Calculated properties

Crystal, Space group, Case, Theory, Remark, Result, measured
Ge2SSe, "Pmc21, no. 26", "freestanding sheet, thickness 1 layer", PET-OMAD-S (machine-learned potential), doubtful: it includes the strain energy of another functional's geometry, formation energy from the elements -0.19 eV per atom, -
(001) eta-AuSn4 surface, "Ccce, no. 68", 9.8 Å thick film, vdW-DF, -, calculated band-gap energy 0.00 eV, -
WMoS4 (tungsten molybdenum sulfide), "C2/m, no. 12", "freestanding sheet, 2-layer slab", GGA-PBE, -, ionization potential 5.40 eV, -
Zr2CN, "R-3m, no. 166", "boron on the carbon site, sublattice concentration 1/8", r²SCAN, -, "unit-cell edge length a 3.302 Å; cell length c 32.27 Å; doped-site bond distance d_avg, averaged over the 6 nearest neighbours 2.350 Å; atomic volume change ΔΩ/Ω0 0.789 %", -
alpha-iron, -, -, GGA-PBE, -, electronic density of states near the Fermi level (within about 0.2 eV) 0.896 states/eV per atom; average Fermi velocity 4.159 10⁵ m/s; spin polarization near the Fermi level 48.76 %; maximum local spin moment 2.155 μB, "ordered moment = 2.18 μB (for Fe, net of 3d and 4s parts, neutron diffraction)"
(010) Ti3NbCN3 surface, "Cm, no. 8", 6.0 Å thick film, MACE-MPA-0 (machine-learned potential), -, γ_surf 2.67 J/m^2, -
(001) orthorhombic-I hafnium dioxide surface, "Pbca, no. 61", 5.0 Å thick film, GGA-PBE, -, calculated minimum direct band gap 3.391 eV, bulk HfO2 (phase not stated): smallest direct gap = 5.9 eV
TiVO4 (titanium vanadium oxide), "Pmn21, no. 31", "(100) slab, 8.7 Å thick film", MACE-MPA-0 (machine-learned potential), -, γ_surf 0.98 J/m^2, -
layered α-lithium metaaluminate, -, "lead on the aluminum site, biaxial ε∥ = -0.75% in (0001) ({111} in cubic indices), 1/7 substitution", GGA-PBEsol, -, "unit-cell edge length a 2.782 Å; cell length c 14.64 Å; doped-site bond distance d_avg, averaged over the 6 nearest neighbours 2.197 Å; atomic volume change ΔΩ/Ω0 3.001 %", -
Mo4AlS8, I-4m2, "Sb substituting for S (3-fold site), 1 in 16", GGA-PBEsol, -, substitution energy E_sub 2.38 eV, -
sodium iridate, "C2/m, no. 12", "aluminum on the iridium site, 16.7% Al-doped", GGA-PBEsol, -, maximum local spin moment 0.670 μB, -
TiNiSi2, Pmn21, -, r²SCAN, -, electronic density of states near the Fermi level (within about 0.2 eV) 0.333 states/eV per atom, -
SnPtS2Se2, "P2/m, no. 10", -, HSE06@PBE, -, calculated widest DOS gap near the Fermi level EF 0.767 eV; calculated HOMO-LUMO energy gap ΔEHL 0.767 eV, -
MgPd2PtN3F3, Pm, -, GGA-PBE, -, density 6.482 g/cm^3; average nearest-neighbor distance 1.931 Å; unit-cell edge length a 6.242 Å; lattice constant b 3.082 Å; cell length c 7.627 Å; β (conventional cell) 112.0 degrees, -
RuIr, P4/mmm, "(110) surface, 9.6 Å film", LDA, -, calculated band-gap energy 0.00 eV, -
Si9C, Imm2, -, Tersoff (force field), -, volume per atom 17.6 A^3/atom, -